Compound & Symmetry & System & Theory & Substitution energy [eV] \\
\hline
K2Mg2AsBi & P4mm & Cu substituting for Mg, 1 in 8 & MACE-MPA-0 (machine-learned potential) & 1.43 \\
ordered Hf0.5Ti0.5NbO4 & Pm & F_O (site 1 of 8), site fraction 1/16 & r2SCAN & 0.93 \\